Calculated properties

lone cesium adatom on suspended monolayer 1H-WS2 with one W and three of its coordinating S atoms missing, cut from the upper surface, initial adsorption site, atom arriving from below by r2SCAN+rVV10 -> Bader charge on the Cs atom 0.88 e, Hirshfeld spin moment of Cs 0.01 Bohr magnetons, M_tot 1 Bohr magnetons, nearest-neighbor Cs–S distance 3.62 Å, nearest-neighbor Cs–W distance 4.04 Å